Relaxed structures from a DFT study of N on C's site next to O on C's site in SiC (P63mc); 4H polytype

They can include metastable forms, forms that only their symmetry keeps from distorting, and reference structures, such as a clean host or a free molecule. Many lattices were held, and may come from another functional. Learned potentials proposed many of the starting structures, and made any amorphous part.

A supercell with the defect (46 C, 1 N, 1 O and 48 Si atoms, charge -1), relaxed in r2SCAN:
96
Lattice="9.2337 5.3311 0 -9.2337 5.3311 0 0 5.3311 10.0772" pbc="T T T"
Si 4.614 2.665 0.002
Si -6.178 5.336 -0.001
Si -3.098 5.356 0.023
Si 0.037 5.385 0.017
Si -1.536 7.995 0.001
Si 1.555 8.001 0.003
Si 4.624 7.995 0.022
Si -1.459 3.248 0.348
O -0.923 1.923 1.161
C 1.58 2.67 1.884
C -6.166 5.342 1.892
C 3.097 5.329 1.885
C -3.158 5.407 1.9
C 0.037 5.371 1.915
C 6.208 5.391 1.877
C -4.604 8.032 1.891
C -1.544 7.995 1.897
C 1.55 7.969 1.893
C 4.562 8.01 1.898
C 0.059 10.526 1.895
Si 0.122 1.64 2.423
Si -1.625 4.435 2.364
Si -4.634 4.455 2.518
Si 1.545 4.453 2.518
Si 4.651 4.481 2.509
Si -6.127 7.121 2.519
Si -3.089 7.137 2.531
Si 0.006 7.113 2.536
Si 3.07 7.093 2.521
Si 1.575 9.715 2.525
Si -1.528 9.767 2.531
Si 6.146 7.228 2.588
C -0.023 12.433 4.33
C -1.545 4.435 4.359
C 1.542 4.439 4.406
C -6.153 7.104 4.414
C -3.08 7.112 4.425
C -0.007 7.112 4.429
C 3.066 7.1 4.417
C -4.615 9.772 4.413
C -1.549 9.765 4.433
C 1.544 9.764 4.42
C 4.61 9.764 4.411
C 6.117 7.086 4.474
Si -3.074 5.319 5.01
Si -0.014 5.319 5.009
Si 3.076 5.328 5.037
Si -7.706 7.995 5.007
Si -4.615 7.999 5.045
Si 1.534 7.991 5.048
Si 7.675 8.001 4.993
Si -0.007 10.661 5.02
Si 3.081 10.657 5.04
Si -1.543 7.987 5.067
Si 4.599 7.987 5.053
Si -3.09 10.653 5.067
C 0.004 5.314 6.905
C -4.612 7.996 6.936
C 1.538 7.995 6.931
C 4.608 7.992 6.935
C 6.149 10.648 6.904
C -6.16 10.657 6.926
C 0 10.669 6.909
C 3.081 10.659 6.927
C -1.535 13.323 6.905
C 1.536 13.319 6.902
C -1.533 7.963 6.974
C -3.076 10.639 6.958
Si -1.539 6.156 7.558
Si 1.526 6.215 7.55
Si -6.159 8.882 7.555
Si -3.063 8.862 7.602
Si 0.001 8.893 7.567
Si 3.077 8.885 7.564
Si 6.155 8.876 7.551
Si -4.623 11.545 7.563
Si 4.624 11.547 7.55
Si -1.539 11.553 7.558
Si 1.543 11.552 7.551
Si 0 14.203 7.55
N -1.551 5.891 9.287
C 1.493 6.227 9.448
C 0.063 8.973 9.424
C 1.578 11.579 9.444
C 4.656 11.554 9.447
C 0.017 14.193 9.446
C -6.149 8.893 9.452
C -3.075 8.885 9.501
C 3.084 8.891 9.453
C 6.144 8.864 9.454
C -4.644 11.558 9.45
C -1.538 11.559 9.458
Si 6.196 10.648 10.049
Si 1.535 8.014 10.065
Si 9.193 10.645 10.063
Si 3.102 10.666 10.074

A supercell with the defect (46 C, 1 N, 1 O and 48 Si atoms, charge -1), relaxed in HSE06:
96
Lattice="9.2337 5.3311 0 -9.2337 5.3311 0 0 5.3311 10.0772" pbc="T T T"
Si 4.613 2.666 0.001
Si -6.179 5.337 -0.001
Si -3.1 5.358 0.022
Si 0.04 5.389 0.016
Si -1.536 7.996 0.001
Si 1.555 8.003 0.003
Si 4.624 7.995 0.023
Si -1.457 3.243 0.352
O -0.914 1.915 1.152
C 1.58 2.67 1.886
C -6.166 5.342 1.892
C 3.097 5.329 1.886
C -3.156 5.405 1.899
C 0.037 5.373 1.914
C 6.208 5.393 1.877
C -4.604 8.032 1.892
C -1.544 7.996 1.897
C 1.55 7.969 1.893
C 4.56 8.008 1.899
C 0.059 10.523 1.896
Si 0.122 1.639 2.421
Si -1.621 4.437 2.363
Si -4.634 4.452 2.518
Si 1.545 4.453 2.517
Si 4.653 4.483 2.509
Si -6.126 7.121 2.52
Si -3.089 7.137 2.531
Si 0.005 7.116 2.536
Si 3.07 7.092 2.522
Si 1.576 9.714 2.526
Si -1.53 9.768 2.532
Si 6.149 7.231 2.588
C -0.024 12.432 4.329
C -1.545 4.433 4.353
C 1.542 4.438 4.406
C -6.153 7.103 4.415
C -3.08 7.111 4.425
C -0.007 7.112 4.429
C 3.065 7.1 4.418
C -4.615 9.772 4.413
C -1.55 9.764 4.434
C 1.544 9.764 4.421
C 4.61 9.763 4.411
C 6.115 7.084 4.476
Si -3.074 5.318 5.007
Si -0.015 5.318 5.007
Si 3.076 5.327 5.037
Si -7.707 7.994 5.006
Si -4.615 7.999 5.045
Si 1.533 7.99 5.049
Si 7.673 8 4.992
Si -0.008 10.661 5.019
Si 3.081 10.656 5.039
Si -1.544 7.986 5.067
Si 4.598 7.986 5.053
Si -3.091 10.652 5.068
C 0.004 5.314 6.904
C -4.612 7.996 6.937
C 1.538 7.995 6.932
C 4.607 7.993 6.936
C 6.149 10.648 6.902
C -6.161 10.657 6.926
C -0.001 10.669 6.909
C 3.08 10.659 6.927
C -1.536 13.323 6.904
C 1.535 13.319 6.902
C -1.533 7.962 6.975
C -3.076 10.639 6.959
Si -1.54 6.155 7.557
Si 1.526 6.215 7.55
Si -6.159 8.882 7.555
Si -3.062 8.862 7.604
Si 0.001 8.894 7.567
Si 3.077 8.885 7.565
Si 6.155 8.876 7.551
Si -4.624 11.546 7.562
Si 4.624 11.547 7.55
Si -1.539 11.553 7.558
Si 1.543 11.553 7.55
Si 0 14.204 7.55
N -1.552 5.888 9.285
C 1.492 6.228 9.448
C 0.062 8.977 9.426
C 1.579 11.582 9.443
C 4.657 11.554 9.447
C 0.017 14.195 9.446
C -6.149 8.895 9.452
C -3.074 8.886 9.505
C 3.083 8.891 9.454
C 6.144 8.864 9.454
C -4.645 11.559 9.45
C -1.538 11.558 9.459
Si 6.196 10.647 10.049
Si 1.534 8.014 10.066
Si 9.19 10.648 10.064
Si 3.102 10.667 10.073

A supercell with the defect (46 C, 1 N, 1 O and 48 Si atoms, charge -1), relaxed in PBEsol:
96
Lattice="9.2337 5.3311 0 -9.2337 5.3311 0 0 5.3311 10.0772" pbc="T T T"
Si 4.613 2.665 0.002
Si -6.18 5.337 -0.001
Si -3.098 5.357 0.021
Si 0.036 5.385 0.017
Si -1.535 7.998 0.002
Si 1.554 8.004 0.004
Si 4.622 7.995 0.02
Si -1.466 3.242 0.337
O -0.947 1.891 1.152
C 1.574 2.671 1.886
C -6.163 5.342 1.892
C 3.099 5.327 1.884
C -3.15 5.401 1.901
C 0.034 5.367 1.915
C 6.209 5.394 1.878
C -4.603 8.032 1.891
C -1.543 7.995 1.897
C 1.554 7.967 1.893
C 4.573 8.008 1.898
C 0.06 10.525 1.901
Si 0.114 1.644 2.435
Si -1.616 4.428 2.372
Si -4.63 4.453 2.518
Si 1.547 4.453 2.517
Si 4.654 4.482 2.509
Si -6.128 7.121 2.52
Si -3.087 7.136 2.531
Si 0.007 7.114 2.536
Si 3.076 7.09 2.52
Si 1.58 9.713 2.529
Si -1.528 9.767 2.533
Si 6.162 7.225 2.583
C -0.023 12.434 4.336
C -1.543 4.434 4.356
C 1.543 4.439 4.406
C -6.153 7.104 4.415
C -3.079 7.112 4.424
C -0.006 7.113 4.428
C 3.068 7.101 4.415
C -4.614 9.772 4.412
C -1.549 9.765 4.433
C 1.545 9.764 4.422
C 4.611 9.763 4.41
C 6.121 7.086 4.47
Si -3.073 5.319 5.007
Si -0.013 5.319 5.008
Si 3.078 5.328 5.037
Si -7.706 7.995 5.009
Si -4.615 7.999 5.044
Si 1.536 7.99 5.048
Si 7.676 8.002 4.999
Si -0.006 10.661 5.021
Si 3.082 10.657 5.04
Si -1.543 7.988 5.066
Si 4.6 7.987 5.051
Si -3.09 10.653 5.068
C 0.006 5.315 6.903
C -4.612 7.997 6.935
C 1.539 7.994 6.931
C 4.609 7.993 6.935
C 6.147 10.649 6.9
C -6.16 10.658 6.926
C -0.001 10.669 6.91
C 3.08 10.659 6.927
C -1.535 13.325 6.907
C 1.535 13.32 6.904
C -1.533 7.963 6.971
C -3.075 10.639 6.958
Si -1.54 6.159 7.55
Si 4.623 11.547 7.549
Si 1.527 6.215 7.551
Si -6.16 8.882 7.555
Si -3.064 8.862 7.599
Si 0.002 8.892 7.563
Si 3.077 8.885 7.565
Si 6.155 8.878 7.552
Si -4.623 11.546 7.561
Si -1.538 11.553 7.559
Si 1.542 11.553 7.551
Si 0 14.207 7.554
N -1.556 5.9 9.284
C 1.492 6.228 9.45
C 0.061 8.97 9.422
C 1.576 11.58 9.444
C 4.654 11.554 9.446
C 0.015 14.201 9.449
C -6.149 8.895 9.452
C -3.078 8.885 9.497
C 3.082 8.891 9.454
C 6.144 8.866 9.455
C -4.645 11.558 9.45
C -1.539 11.559 9.458
Si 6.192 10.649 10.05
Si 1.534 8.013 10.066
Si 3.101 10.667 10.073
Si 9.188 10.657 10.071

A supercell with the defect (46 C, 1 N, 1 O and 48 Si atoms, charge -1), relaxed in RPBE:
96
Lattice="9.2337 5.3311 0 -9.2337 5.3311 0 0 5.3311 10.0772" pbc="T T T"
Si 4.614 2.665 0.002
Si -3.097 5.354 0.023
Si 0.034 5.382 0.02
Si -1.536 7.997 0.002
Si 1.555 8.001 0.003
Si 4.621 7.994 0.019
Si -1.468 3.251 0.339
O -0.955 1.904 1.17
C 1.577 2.671 1.886
C -6.164 5.342 1.892
C 3.098 5.327 1.885
C -3.154 5.404 1.902
C 0.03 5.363 1.919
C 6.21 5.4 1.879
C -4.602 8.034 1.891
C -1.542 7.996 1.897
C 1.553 7.965 1.893
C 4.571 8.008 1.896
C 0.061 10.525 1.899
Si 0.121 1.643 2.436
Si -1.626 4.42 2.373
Si -4.631 4.454 2.518
Si 1.546 4.453 2.518
Si 4.655 4.485 2.51
Si -6.126 7.122 2.52
Si -3.087 7.137 2.531
Si 0.006 7.111 2.537
Si 3.076 7.09 2.52
Si 1.58 9.713 2.528
Si -1.529 9.768 2.533
Si 6.166 7.24 2.583
C -0.022 12.435 4.335
C -1.543 4.435 4.357
C 1.543 4.439 4.407
C -6.153 7.104 4.414
C -3.079 7.113 4.424
C -0.006 7.113 4.429
C 3.068 7.1 4.415
C -4.613 9.773 4.411
C -1.549 9.765 4.433
C 1.545 9.765 4.422
C 4.611 9.763 4.41
C 6.122 7.087 4.47
Si -3.073 5.319 5.007
Si -0.013 5.319 5.008
Si 3.078 5.328 5.037
Si -7.705 7.995 5.009
Si -4.615 7.999 5.043
Si 1.536 7.99 5.047
Si 7.676 8.003 4.997
Si -0.006 10.661 5.02
Si 3.082 10.657 5.04
Si -1.543 7.988 5.066
Si 4.601 7.987 5.051
Si -3.089 10.653 5.067
C 0.006 5.314 6.903
C -4.613 7.996 6.935
C 1.54 7.994 6.931
C 4.61 7.992 6.935
C 6.147 10.649 6.901
C -6.16 10.657 6.926
C -0.001 10.668 6.909
C 3.08 10.659 6.927
C -1.535 13.324 6.906
C 1.536 13.319 6.903
C -1.533 7.963 6.971
C -3.075 10.639 6.957
Si 4.623 11.547 7.55
Si -1.54 6.159 7.55
Si 1.528 6.215 7.551
Si -6.159 8.881 7.555
Si -3.064 8.862 7.598
Si 0.002 8.892 7.563
Si 3.077 8.884 7.564
Si 6.156 8.878 7.552
Si -4.622 11.545 7.562
Si -1.538 11.553 7.559
Si 1.541 11.552 7.552
Si 0 14.205 7.552
N -1.553 5.906 9.287
C 1.493 6.227 9.449
C 0.061 8.967 9.421
C 1.576 11.578 9.445
C 4.654 11.554 9.446
C 0.016 14.197 9.447
C -6.15 8.894 9.451
C -3.08 8.882 9.495
C 3.083 8.89 9.454
C 6.145 8.866 9.455
C -4.644 11.558 9.45
C -1.539 11.558 9.458
Si 1.535 8.012 10.065
Si 6.193 10.65 10.051
Si -6.178 10.667 10.076
Si 3.101 10.666 10.073
Si 9.192 10.651 10.068
